Calculated properties

P in place of As at the interface of In0.25Ga0.75As on GaAs(001), 1.56×10¹⁴ per cm² by r2SCAN => relative energy (As site in bulk-like GaAs vs. main interface site) 0.01 eV, energy change on moving the impurity from the main interface site to the arsenic site in the eighth atomic layer of GaAs 0.01 eV, energy of the As-site substitutional defect in the fourth atomic layer on the GaAs side, relative to the primary interface site 0.01 eV, site energy when replacing arsenic in the second atomic layer of GaAs, with the main interface site taken as zero 0.01 eV, relative energy E_rel at the arsenic site in the 1st atomic plane of In0.25Ga0.75As (main interface site taken as zero) 0.00 eV, relative energy (As site in bulk-like In0.25Ga0.75As vs. main interface site) 0.00 eV
Te_Si at the graded SiO2/Si(001) interface, 1.69×10¹⁴/cm² by r2SCAN (remark: another sort of site lies lower; energies inside the oxide are probably several eV too high; a lone dopant may differ; an idealized interface; this method failed its lab check) => E(Si site, interior of Si) − E(main interface site) 0.99 eV, substitutional dopant energy in the sixth silicon atomic layer from the interface, referenced to the primary interface site 1.02 eV, E(Si site, 3rd atomic layer of Si) − E(main interface site) 1.03 eV, ΔE (substituting for Si in Si atomic layer 2, relative to the main interface site) 0.57 eV, relative energy E_rel on a lattice site in the 1st atomic plane of Si (main interface site taken as zero) 0.00 eV, substitutional site energy on the O site at the interface, relative to the main interface site -0.42 eV
Sb in place of Si at the interface of NiSi2(110) on Si(110), 1.59×10¹⁴ per cm² by r2SCAN (remark: a nearly equal site gives another shift; an idealized interface; this method failed its lab check) => relative energy (Si site in bulk-like NiSi2 vs. main interface site) 1.29 eV
type-B CoSi2(111)/Si(111) interface with Ge substituted for Si, 1.95×10¹⁴/cm² by HSE06 (remark: the contact is strongly strained; an idealized interface; the same calculation in r2SCAN failed its lab check) => E(Si site, interior of Si) − E(main interface site) 0.05 eV, E(Si site, 3rd atomic layer of Si) − E(main interface site) 0.05 eV, ΔE (substituting for Si in Si atomic layer 2, relative to the main interface site) 0.00 eV, relative energy (Si site in bulk-like CoSi2 vs. main interface site) 0.61 eV
S in place of Ge or Si at the interface of CoSi2(001) on Si0.5Ge0.5(001), 1.62×10¹⁴ per cm² by r2SCAN (remark: another sort of site lies lower; a nearly equal site gives another shift; the contact is strongly strained; a lone dopant may differ; an idealized interface; this method failed its lab check) => energy of an interstitial in bulk Si0.5Ge0.5 relative to the main interface site 1.77 eV, relative energy (Ge site in bulk-like Si0.5Ge0.5 vs. main interface site) 1.56 eV, energy at the Ge site in the seventh atomic layer of Si0.5Ge0.5 relative to the main interface site 1.52 eV, site energy for Si-site substitution in the third atomic plane of Si0.5Ge0.5 (referenced to the main interfacial site) 1.17 eV, relative energy E_rel at the silicon site in the 1st atomic plane of Si0.5Ge0.5 (main interface site taken as zero) 0.45 eV, relative energy E_rel at the silicon site in the 1st atomic plane of CoSi2 (main interface site taken as zero) 0.00 eV
Ga in place of Si at the interface of TiSi(010) on Si(110), 1.59×10¹⁴ per cm² by HSE06 (remark: the contact is strongly strained; an idealized interface; the same calculation in r2SCAN failed its lab check) => E(Si site, interior of Si) − E(main interface site) 1.46 eV, E(Si site, 3rd atomic layer of Si) − E(main interface site) 0.99 eV, relative energy E_rel on a lattice site in the 1st atomic plane of Si (main interface site taken as zero) 0.00 eV, relative energy (Si site in bulk-like TiSi vs. main interface site) 1.19 eV
substitutional B impurity (Al or In site) at the In0.5Al0.5As/InP(001) interface, 1.43×10¹⁴/cm² by r2SCAN => relative energy (In site in bulk-like InP vs. main interface site) 0.09 eV, energy at the In site in the seventh atomic layer of InP relative to the main interface site 0.09 eV, site energy for In-site substitution in the third atomic plane of InP (referenced to the main interfacial site) 0.00 eV, relative energy E_rel at the indium site in the 1st atomic plane of InP (main interface site taken as zero) 0.05 eV, site energy when replacing aluminum in the second atomic layer of In0.5Al0.5As, with the main interface site taken as zero 0.14 eV, relative energy (In site in bulk-like In0.5Al0.5As vs. main interface site) 0.34 eV
P segregated at the SiO2/Si(111) interface on the Si site, abrupt interface model, 1.95×10¹⁴/cm² by r2SCAN (remark: energies inside the oxide are probably several eV too high; an idealized interface; this method failed its lab check) => relative energy (O site in bulk-like SiO2 vs. main interface site) 1.66 eV
Be substituting for Al, Ga or In at the In0.5Al0.5P/In0.5Ga0.5P(001) interface, 1.55×10¹⁴/cm² by HSE06 => relative energy (Ga site in bulk-like In0.5Ga0.5P vs. main interface site) -0.03 eV, energy of the Ga-site substitutional defect in the fourth atomic layer on the In0.5Ga0.5P side, relative to the primary interface site 0.00 eV, site energy when replacing gallium in the second atomic layer of In0.5Ga0.5P, with the main interface site taken as zero 0.03 eV, relative energy (Al site in bulk-like In0.5Al0.5P vs. main interface site) 0.18 eV
W substituting for Ti at the C54-TiSi2(010)/Si(001) interface, 1.35×10¹⁴/cm² by r2SCAN (remark: the contact is strongly strained; an idealized interface; this method failed its lab check) => ΔE (interstitial in Si bulk minus main interface site) 3.99 eV, substitutional impurity energy on the Ti site in the second atomic layer of C54-TiSi2, relative to the main interface site 0.00 eV, ΔE for Ti-site substitution in atomic layer 3 of C54-TiSi2, relative to the main interface site 0.45 eV, energy relative to the main interface site (in place of Ti, in the fourth atomic layer of C54-TiSi2) 0.27 eV, site energy of the impurity at a bulk Ti lattice site in C54-phase TiSi2 with respect to the main interface site -0.09 eV
Sn_Si substitutional impurity at the PtSi(001)∥Si(001) interface, 0.84×10¹⁴/cm² by HSE06 (remark: an idealized interface; the same calculation in r2SCAN failed its lab check) => E(Si site, interior of Si) − E(main interface site) 0.84 eV, E(Si site, 3rd atomic layer of Si) − E(main interface site) 0.51 eV, relative energy E_rel on a lattice site in the 1st atomic plane of Si (main interface site taken as zero) 0.00 eV, relative energy (Si site in bulk-like PtSi vs. main interface site) 1.02 eV
interstitial F at the Sc3Si5(11-20)/Si(001) interface, 1.12×10¹⁴/cm² by r2SCAN (remark: another sort of site lies lower; an idealized interface; this method failed its lab check) => ΔE (interstitial in Si bulk minus main interface site) 2.30 eV, energy of the interstitial configuration at the interface, measured from the primary interface site 0.00 eV, substitutional site energy on the Si site at the interface, relative to the main interface site -0.12 eV, relative energy (Si site in bulk-like Sc3Si5 vs. main interface site) 0.23 eV, energy of an interstitial in bulk Sc3Si5 relative to the main interface site 0.61 eV
Bi_Si at the C49-TiSi2(131)/Si(111) interface, 1.3×10¹⁴/cm² by r2SCAN (remark: an idealized interface; this method failed its lab check) => E(Si site, interior of Si) − E(main interface site) 1.20 eV, substitutional dopant energy in the sixth silicon atomic layer from the interface, referenced to the primary interface site 0.98 eV, E(Si site, 3rd atomic layer of Si) − E(main interface site) 0.00 eV, ΔE (substituting for Si in Si atomic layer 2, relative to the main interface site) 0.19 eV, relative energy E_rel on a lattice site in the 1st atomic plane of Si (main interface site taken as zero) 0.00 eV, substitutional impurity energy on the Si site in bulk C49-TiSi2, relative to the main interface site 2.42 eV
substitutional B impurity (Al or Ga site) at the Al0.25Ga0.75As/GaAs(001) interface, 1.56×10¹⁴/cm² by r2SCAN => relative energy (Ga site in bulk-like GaAs vs. main interface site) 0.01 eV, energy at the Ga site in the seventh atomic layer of GaAs relative to the main interface site 0.01 eV, site energy for Ga-site substitution in the third atomic plane of GaAs (referenced to the main interfacial site) 0.00 eV, relative energy E_rel at the gallium site in the 1st atomic plane of GaAs (main interface site taken as zero) 0.03 eV, site energy when replacing gallium in the second atomic layer of Al0.25Ga0.75As, with the main interface site taken as zero 0.04 eV, site energy when replacing aluminum in the second atomic layer of Al0.25Ga0.75As, with the main interface site taken as zero 0.00 eV
Bi in place of Ge or Si at the interface of Si0.5Ge0.5 on Si(111), 1.95×10¹⁴ per cm² by r2SCAN (remark: the alloy is an ordered stand-in) => E(Si site, interior of Si) − E(main interface site) 0.00 eV, substitutional dopant energy in the sixth silicon atomic layer from the interface, referenced to the primary interface site 0.01 eV, E(Si site, 3rd atomic layer of Si) − E(main interface site) 0.01 eV, relative energy E_rel on a lattice site in the 1st atomic plane of Si (main interface site taken as zero) 0.00 eV, relative energy (Si site in bulk-like Si0.5Ge0.5 vs. main interface site) 0.12 eV, relative energy (Ge site in bulk-like Si0.5Ge0.5 vs. main interface site) 0.06 eV
Se substituting for Si at the MoSi2(110)/Si(001) interface, 1.12×10¹⁴/cm² by r2SCAN (remark: an idealized interface; this method failed its lab check) => E(Si site, interior of Si) − E(main interface site) 2.14 eV, relative energy (Si site in the 7th atomic layer of Si vs. main interface site) 1.98 eV, E(Si site, 3rd atomic layer of Si) − E(main interface site) 0.00 eV, relative energy E_rel on a lattice site in the 1st atomic plane of Si (main interface site taken as zero) 0.46 eV, relative energy (Si site in bulk-like MoSi2 vs. main interface site) 2.79 eV
bismuth replacing germanium or silicon at the interface of PtSi(110) on Si0.5Ge0.5(111), 1.25×10¹⁴/cm² by HSE06 (remark: a lone dopant may differ; an idealized interface; the same calculation in r2SCAN failed its lab check) => relative energy (Ge site in bulk-like Si0.5Ge0.5 vs. main interface site) 1.15 eV, site energy for Si-site substitution in the third atomic plane of Si0.5Ge0.5 (referenced to the main interfacial site) 0.34 eV, site energy when replacing silicon in the second atomic layer of Si0.5Ge0.5, with the main interface site taken as zero 0.05 eV, relative energy E_rel at the germanium site in the 1st atomic plane of Si0.5Ge0.5 (main interface site taken as zero) 0.00 eV, relative energy (Si site in bulk-like PtSi vs. main interface site) 2.15 eV
antimony replacing germanium or silicon at the interface of NiSi0.5Ge0.5(10-1) on Si0.5Ge0.5(111), 1.88×10¹⁴/cm² by HSE06 (remark: a nearly equal site gives another shift; an idealized interface; the same calculation in r2SCAN failed its lab check) => relative energy (Ge site in bulk-like Si0.5Ge0.5 vs. main interface site) 1.05 eV, site energy for Ge-site substitution in the third atomic plane of Si0.5Ge0.5 (referenced to the main interfacial site) 0.74 eV, relative energy E_rel at the silicon site in the 1st atomic plane of NiSi0.5Ge0.5 (main interface site taken as zero) 0.01 eV, relative energy E_rel at the germanium site in the 1st atomic plane of NiSi0.5Ge0.5 (main interface site taken as zero) 0.00 eV, relative energy (Ge site in bulk-like NiSi0.5Ge0.5 vs. main interface site) 0.48 eV
interstitial hydrogen segregated at the TiN(111)/GaN(10-10) interface, 3.03×10¹⁴/cm² by HSE06 (remark: the contact is strongly strained; a lone dopant may differ; an idealized interface; the same calculation in r2SCAN failed its lab check on Si and Ge) => energy of an interstitial in bulk GaN relative to the main interface site 4.30 eV, energy of the interstitial configuration at the interface, measured from the primary interface site 0.00 eV, energy of an interstitial in bulk TiN relative to the main interface site 3.39 eV
O as an interstitial at the interface of NiSi(101) on Si(111), 1.95×10¹⁴ per cm² by HSE06 (remark: another sort of site lies lower; an idealized interface; the same calculation in r2SCAN failed its lab check) => ΔE (interstitial in Si bulk minus main interface site) 0.58 eV, energy of the interstitial configuration at the interface, measured from the primary interface site 0.00 eV, relative energy E_rel at the silicon site in the 1st atomic plane of NiSi (main interface site taken as zero) -0.04 eV, energy of an interstitial in bulk NiSi relative to the main interface site 3.15 eV
B substituting for Si at the TiSi(111)/Si(001) interface, 1.12×10¹⁴/cm² by r2SCAN (remark: an idealized interface; this method failed its lab check) => E(Si site, interior of Si) − E(main interface site) 1.06 eV, relative energy (Si site in the 7th atomic layer of Si vs. main interface site) 0.89 eV, E(Si site, 3rd atomic layer of Si) − E(main interface site) 0.36 eV, ΔE (substituting for Si in Si atomic layer 2, relative to the main interface site) 0.37 eV, relative energy E_rel on a lattice site in the 1st atomic plane of Si (main interface site taken as zero) 0.53 eV, relative energy E_rel at the silicon site in the 1st atomic plane of TiSi (main interface site taken as zero) 0.00 eV
Al substituting for Ge at the TiGe2(010)/Ge(001) interface, 1.24×10¹⁴/cm² by HSE06 (remark: the contact is strongly strained; an idealized interface; the same calculation in r2SCAN failed its lab check) => E(Ge site, interior of Ge) − E(main interface site) 0.68 eV, E(Ge site, 3rd atomic layer of Ge) − E(main interface site) 0.30 eV, ΔE (substituting for Ge in Ge atomic layer 2, relative to the main interface site) 0.00 eV, relative energy E_rel on a lattice site in the 1st atomic plane of Ge (main interface site taken as zero) -0.01 eV, relative energy (Ge site in bulk-like TiGe2 vs. main interface site) 0.07 eV
B in place of Ge or Si at the interface of C49-TiSi2(010) on Si0.5Ge0.5(001), 1.62×10¹⁴ per cm² by r2SCAN (remark: another sort of site lies lower; an idealized interface; this method failed its lab check) => relative energy E_rel at the germanium site in the 1st atomic plane of Si0.5Ge0.5 (main interface site taken as zero) 0.16 eV, energy of the interstitial configuration at the interface, measured from the primary interface site -0.98 eV, substitutional impurity energy on the Si site in bulk C49-TiSi2, relative to the main interface site -0.40 eV
Mo(110) contact on 4H-SiC(0001) with Si replaced by As at the interface, 1.22×10¹⁴/cm² by r2SCAN (remark: a lone dopant may differ; an idealized interface; this method failed its lab check on Si and Ge) => relative energy of the dopant on a bulk-like Si site in 4H-SiC, referenced to the main interface site 2.31 eV, relative energy of the substitutional impurity on the Si site in the 5th atomic layer of 4H-SiC (main interface site = 0) 1.70 eV, relative energy of the substitutional impurity on the Si site in the third atomic layer of 4H-SiC, referenced to the main interface site 1.27 eV, energy of the impurity substituting for Si in the first atomic layer of 4H-SiC, relative to the main interface site 0.00 eV
N substituting for Si at the TiSi(101)/Si(001) interface, 1.69×10¹⁴/cm² by HSE06 (remark: another sort of site lies lower; a lone dopant may differ; an idealized interface; the same calculation in r2SCAN failed its lab check) => E(Si site, interior of Si) − E(main interface site) 1.50 eV, E(Si site, 3rd atomic layer of Si) − E(main interface site) 0.61 eV, relative energy E_rel at the silicon site in the 1st atomic plane of TiSi (main interface site taken as zero) 0.18 eV, site energy when replacing silicon in the second atomic layer of TiSi, with the main interface site taken as zero 0.00 eV, energy of the interstitial configuration at the interface, measured from the primary interface site -0.16 eV, relative energy (Si site in bulk-like TiSi vs. main interface site) 0.45 eV
substitutional Si impurity (Ga or In site) at the In0.25Ga0.75As/GaAs(001) interface, 1.56×10¹⁴/cm² by HSE06 => relative energy (Ga site in bulk-like GaAs vs. main interface site) 0.07 eV, site energy for Ga-site substitution in the third atomic plane of GaAs (referenced to the main interfacial site) 0.00 eV, relative energy E_rel at the gallium site in the 1st atomic plane of GaAs (main interface site taken as zero) 0.03 eV, relative energy (Ga site in bulk-like In0.25Ga0.75As vs. main interface site) -0.02 eV
substitutional Fe impurity (Al or In site) at the In0.5Al0.5As/InP(001) interface, 1.43×10¹⁴/cm² by r2SCAN => relative energy (Al site in bulk-like In0.5Al0.5As vs. main interface site) 0.12 eV
In substituting for Si at the TiSi(001)/Si(111) interface, 1.95×10¹⁴/cm² by r2SCAN (remark: a nearly equal site gives another shift; the contact is strongly strained; an idealized interface; this method failed its lab check) => E(Si site, interior of Si) − E(main interface site) 0.88 eV, substitutional dopant energy in the sixth silicon atomic layer from the interface, referenced to the primary interface site 0.83 eV, E(Si site, 3rd atomic layer of Si) − E(main interface site) 0.53 eV, ΔE (substituting for Si in Si atomic layer 2, relative to the main interface site) 0.00 eV, relative energy E_rel on a lattice site in the 1st atomic plane of Si (main interface site taken as zero) 0.10 eV, site energy when replacing silicon in the second atomic layer of TiSi, with the main interface site taken as zero 0.21 eV
C substituting for Si at the Er3Si5(11-21)/Si(001) interface, 1.69×10¹⁴/cm² by HSE06 (remark: another sort of site lies lower; a nearly equal site gives another shift; an idealized interface; the same calculation in r2SCAN failed its lab check) => E(Si site, interior of Si) − E(main interface site) 0.47 eV, E(Si site, 3rd atomic layer of Si) − E(main interface site) 0.03 eV, relative energy E_rel at the silicon site in the 1st atomic plane of Er3Si5 (main interface site taken as zero) 0.00 eV, energy of the interstitial configuration at the interface, measured from the primary interface site -0.69 eV, relative energy (Si site in bulk-like Er3Si5 vs. main interface site) 0.90 eV
N in place of Si at the interface of Ti5Si3(10-11) on Si(001), 1.69×10¹⁴ per cm² by r2SCAN (remark: another sort of site lies lower; the contact is strongly strained; an idealized interface; this method failed its lab check) => substitutional site energy on the Si site at the interface, relative to the main interface site 0.00 eV, relative energy (Si site in bulk-like Ti5Si3 vs. main interface site) 3.57 eV, energy of an interstitial in bulk Ti5Si3 relative to the main interface site -0.74 eV
C in place of N at the interface of Al0.25Ga0.75N on GaN(0001), 2.85×10¹⁴ per cm² by HSE06 => relative energy (N site in bulk-like GaN vs. main interface site) 0.01 eV, energy of the N-site substitutional defect in the fourth atomic layer on the GaN side, relative to the primary interface site 0.00 eV, site energy when replacing nitrogen in the second atomic layer of GaN, with the main interface site taken as zero 0.01 eV, relative energy (N site in bulk-like Al0.25Ga0.75N vs. main interface site) 0.32 eV
substitutional Sn impurity (Ga or In site) at the In0.25Ga0.75N/GaN(0001) interface, 2.85×10¹⁴/cm² by r2SCAN => relative energy (Ga site in bulk-like GaN vs. main interface site) 0.29 eV, energy on the Ga site in the fifth atomic layer of GaN relative to the main interface site 0.23 eV, site energy for Ga-site substitution in the third atomic plane of GaN (referenced to the main interfacial site) 0.17 eV, relative energy E_rel at the gallium site in the 1st atomic plane of GaN (main interface site taken as zero) 0.02 eV, site energy when replacing gallium in the second atomic layer of In0.25Ga0.75N, with the main interface site taken as zero 0.04 eV, site energy when replacing indium in the second atomic layer of In0.25Ga0.75N, with the main interface site taken as zero 0.00 eV